Simulation summary

compound & symmetry & functional & result \\
\hline
Y$_2$Sc$_2$Ga$_2$O & No. 139 & r²SCAN & imaginary part of the dielectric constant due to interband transitions at 3 eV 9.2; imaginary part of the dielectric constant due to interband transitions at 5 eV 8.7 \\
Sr$_3$La$_2$N$_4$ & No. 12 & r²SCAN & imaginary part of the dielectric constant due to interband transitions at 0.5 eV 5.0; imaginary part of the dielectric constant due to interband transitions at 0.75 eV 3.6; imaginary part of the dielectric constant due to interband transitions at 1 eV 5.3; imaginary part of the dielectric constant due to interband transitions at 1.25 eV 4.7; imaginary part of the dielectric constant due to interband transitions at 1.5 eV 3.1; imaginary part of the dielectric constant due to interband transitions at 2 eV 3.9 \\
Ba$_2$SrPd$_4$Sb$_3$ & No. 115 & r2SCAN+rVV10 & imaginary part of the dielectric constant due to interband transitions at 0.5 eV 37; imaginary part of the dielectric constant due to interband transitions at 0.75 eV 20; imaginary part of the dielectric constant due to interband transitions at 1 eV 15; imaginary part of the dielectric constant due to interband transitions at 1.25 eV 13; imaginary part of the dielectric constant due to interband transitions at 1.5 eV 16; imaginary part of the dielectric constant due to interband transitions at 2 eV 9.3 \\
Ti$_5$Ru$_4$Pd & No. 123 & r²SCAN & imaginary part of the dielectric constant due to interband transitions at 3 eV 26; imaginary part of the dielectric constant due to interband transitions at 5 eV 13 \\
Sr3Pt2Ga4 & C2/m & r²SCAN & imaginary part of the dielectric constant due to interband transitions at 0.5 eV 74; imaginary part of the dielectric constant due to interband transitions at 0.75 eV 31; imaginary part of the dielectric constant due to interband transitions at 1 eV 19; imaginary part of the dielectric constant due to interband transitions at 1.25 eV 18; imaginary part of the dielectric constant due to interband transitions at 1.5 eV 20; imaginary part of the dielectric constant due to interband transitions at 2 eV 11 \\
Ti$_2$Co$_2$RhIrSi$_2$ & No. 115 & r²SCAN & imaginary part of the dielectric constant due to interband transitions at 3 eV 25; imaginary part of the dielectric constant due to interband transitions at 5 eV 15 \\
SrCaRhSi & No. 160 & r2SCAN+rVV10 & imaginary part of the dielectric constant due to interband transitions at 3 eV 4.6; imaginary part of the dielectric constant due to interband transitions at 5 eV 3.0 \\
BaIrPdGe2 & I-4m2 & r²SCAN & imaginary part of the dielectric constant due to interband transitions at 0.5 eV 38; imaginary part of the dielectric constant due to interband transitions at 0.75 eV 28; imaginary part of the dielectric constant due to interband transitions at 1 eV 21; imaginary part of the dielectric constant due to interband transitions at 1.25 eV 21; imaginary part of the dielectric constant due to interband transitions at 1.5 eV 18; imaginary part of the dielectric constant due to interband transitions at 2 eV 12 \\
HfZrRu$_2$ & No. 225 & r²SCAN & imaginary part of the dielectric constant due to interband transitions at 3 eV 18; imaginary part of the dielectric constant due to interband transitions at 5 eV 15 \\
La$_2$CoAl$_8$ & No. 123 & r²SCAN & imaginary part of the dielectric constant due to interband transitions at 0.5 eV 26; imaginary part of the dielectric constant due to interband transitions at 0.75 eV 21; imaginary part of the dielectric constant due to interband transitions at 1 eV 29; imaginary part of the dielectric constant due to interband transitions at 1.25 eV 29; imaginary part of the dielectric constant due to interband transitions at 1.5 eV 32; imaginary part of the dielectric constant due to interband transitions at 2 eV 29 \\
Hf$_2$Pd$_2$Al & No. 127 & r²SCAN & imaginary part of the dielectric constant due to interband transitions at 0.5 eV 56; imaginary part of the dielectric constant due to interband transitions at 0.75 eV 31; imaginary part of the dielectric constant due to interband transitions at 1 eV 35; imaginary part of the dielectric constant due to interband transitions at 1.25 eV 35; imaginary part of the dielectric constant due to interband transitions at 1.5 eV 31; imaginary part of the dielectric constant due to interband transitions at 2 eV 20 \\
CaY2Au4Zn & R-3m & r²SCAN & imaginary part of the dielectric constant due to interband transitions at 0.5 eV 90; imaginary part of the dielectric constant due to interband transitions at 0.75 eV 55; imaginary part of the dielectric constant due to interband transitions at 1 eV 35; imaginary part of the dielectric constant due to interband transitions at 1.25 eV 24; imaginary part of the dielectric constant due to interband transitions at 1.5 eV 14; imaginary part of the dielectric constant due to interband transitions at 2 eV 10 \\
Mg$_3$Sc$_4$S$_8$ & No. 12 & r²SCAN & imaginary part of the dielectric constant due to interband transitions at 3 eV 0.60; imaginary part of the dielectric constant due to interband transitions at 5 eV 6.8 \\
Pd5AuSb & P4/mmm & r²SCAN & imaginary part of the dielectric constant due to interband transitions at 3 eV 11; imaginary part of the dielectric constant due to interband transitions at 5 eV 4.4 \\
CaSn & No. 139 & r²SCAN & imaginary part of the dielectric constant due to interband transitions at 0.5 eV 17; imaginary part of the dielectric constant due to interband transitions at 0.75 eV 17; imaginary part of the dielectric constant due to interband transitions at 1 eV 24; imaginary part of the dielectric constant due to interband transitions at 1.25 eV 19; imaginary part of the dielectric constant due to interband transitions at 1.5 eV 17; imaginary part of the dielectric constant due to interband transitions at 2 eV 15 \\
Ti$_2$InB$_2$ & No. 65 & r²SCAN & imaginary part of the dielectric constant due to interband transitions at 3 eV 15; imaginary part of the dielectric constant due to interband transitions at 5 eV 12 \\
Pd3Au12Zn & P4/mmm & r²SCAN & imaginary part of the dielectric constant due to interband transitions at 3 eV 8.4; imaginary part of the dielectric constant due to interband transitions at 5 eV 5.1 \\
Ca$_3$Cu$_2$Ge$_4$ & No. 12 & r²SCAN & imaginary part of the dielectric constant due to interband transitions at 3 eV 16; imaginary part of the dielectric constant due to interband transitions at 5 eV 6.6 \\
Hf$_2$Zr$_2$O & No. 123 & r²SCAN & imaginary part of the dielectric constant due to interband transitions at 3 eV 13; imaginary part of the dielectric constant due to interband transitions at 5 eV 8.0 \\
ThAu$_2$ & No. 191 & r²SCAN & imaginary part of the dielectric constant due to interband transitions at 3 eV 9.7; imaginary part of the dielectric constant due to interband transitions at 5 eV 7.0 \\
BaAu & No. 221 & r²SCAN & imaginary part of the dielectric constant due to interband transitions at 0.5 eV 1.7; imaginary part of the dielectric constant due to interband transitions at 0.75 eV 1.1; imaginary part of the dielectric constant due to interband transitions at 1 eV 3.8; imaginary part of the dielectric constant due to interband transitions at 1.25 eV 5.3; imaginary part of the dielectric constant due to interband transitions at 1.5 eV 6.7; imaginary part of the dielectric constant due to interband transitions at 2 eV 5.9 \\
SrPt$_6$P$_2$ & No. 205 & r²SCAN & imaginary part of the dielectric constant due to interband transitions at 3 eV 13; imaginary part of the dielectric constant due to interband transitions at 5 eV 6.9 \\
La$_2$AuSb & No. 63 & r2SCAN+rVV10 & imaginary part of the dielectric constant due to interband transitions at 0.5 eV 38; imaginary part of the dielectric constant due to interband transitions at 0.75 eV 26; imaginary part of the dielectric constant due to interband transitions at 1 eV 16; imaginary part of the dielectric constant due to interband transitions at 1.25 eV 12; imaginary part of the dielectric constant due to interband transitions at 1.5 eV 10; imaginary part of the dielectric constant due to interband transitions at 2 eV 12 \\
Sc$_6$Si$_2$SbSe$_3$ & No. 12 & r²SCAN & imaginary part of the dielectric constant due to interband transitions at 0.5 eV 1.1; imaginary part of the dielectric constant due to interband transitions at 0.75 eV 5.2; imaginary part of the dielectric constant due to interband transitions at 1 eV 10; imaginary part of the dielectric constant due to interband transitions at 1.25 eV 14; imaginary part of the dielectric constant due to interband transitions at 1.5 eV 15; imaginary part of the dielectric constant due to interband transitions at 2 eV 13 \\